Compound & Symmetry & System & Functional & Remark & Result \\
\hline
CoPt$_{2}$ & I4/mmm & - & LDA & - & DOS near E$_{F}$ (about ±0.2 eV) 0.996 states/eV per atom; Fermi velocity averaged over the Fermi surface 4.200 10⁵ m/s; degree of spin polarisation around E$_{F}$ -36.19 %; largest local magnetic moment (spin contribution) 1.888 Bohr magnetons \\
V2PdAgS4 & P312 & - & PET-MAD-S 1.6 (machine-learned potential) & - & G$_{Hill}$ 41.45 GPa; VRH-averaged elastic modulus E 109.5 GPa; second-order elastic constant C$_{11}$ 161.7 GPa; second-order elastic constant C$_{12}$ 49.43 GPa; second-order elastic constant C$_{13}$ 51.66 GPa; second-order elastic constant C$_{33}$ 336.0 GPa \\
KCO$_{2}$H & Cmcm & biaxial ε$_{∥}$ = +1%, (100) plane & r²SCAN & - & threshold energy for strong absorption (10 per micrometer) 5.997 eV; R at 589 nm 4.712 %; n(589 nm) 1.554; imaginary refractive index (589 nm) 0.000; n(193 nm) 1.984; imaginary refractive index (193 nm) 0.654 \\
ZrTiN$_{2}$ & C2 & biaxial ε$_{∥}$ = -1.5%, (010) plane & r²SCAN & - & volume per atom 11 Å³ per atom \\
chalcopyrite CuAlS$_{2}$ & - & biaxial ε$_{∥}$ = -2%, (110) plane & r²SCAN & - & median optical transition energy 6.880 eV; elastic strain energy 7.782 meV per atom; mean in-plane stress (negative in compression) -3.337 GPa \\
C20H16Br4FeS8Se8 & P-1 & -0.8% biaxial strain in the (010) plane & rVV10 & - & total magnetic moment per atom 0.1 μ_B/atom \\
YRu$_{4}$Si$_{6}$ & I$\bar{4}$2m & - & vdW-DF-cx & doubtful: it includes the strain energy of another functional's geometry & formation energy -0.6 eV per atom \\
ZnCoS2 & P-4m2 & on the lattice of ZnCoSe2 & rVV10 & - & nearest-neighbor distance averaged over all atoms 2.388 Å; average of the 4 shortest interatomic distances from the S site 2.388 Å \\
Mg$_{3}$BeZn$_{2}$S$_{6}$ & Cm & - & PBEsol & - & formation energy -1.1 eV per atom \\
Pt5PbP & P4/mmm & - & WC & - & calculated band gap E$_{g}$ 0.0 eV \\
α-Bi$_{2}$SeO$_{5}$ & - & under +3.6% shear between [001] and [100] & r²SCAN+D3(BJ) & - & elastic strain energy 1.495 meV per atom; shear stress σ$_{s}$ 0.839 GPa \\
MoCo4Pt & F-43m & - & LDA & - & total magnetic moment per atom 0.4 μ_B/atom \\
TiRh$_{2}$Al$_{5}$ & Cm & -1.6% uniaxial strain parallel to [001] & HSE03+SOC & - & DOS near E$_{F}$ (about ±0.2 eV) 0.414 states/eV per atom \\
MgCd$_{4}$Zn$_{2}$Te$_{7}$ & Imm2 & - & PET-MAD-S 1.6 (machine-learned potential) & - & lowest q = 0 optical phonon frequency ν$_{opt}$ (minus sign if imaginary) 24.20 1/cm \\
Ta$_{2}$FeCu & P4/mmm & - & PBEsol & - & formation energy 0.0 eV per atom \\
In3Al3Se2Te4 & Cm & -0.5% biaxial strain in the (001) plane & rev-vdW-DF2 & - & elastic strain energy 0.286 meV per atom; mean in-plane stress (negative in compression) -0.275 GPa \\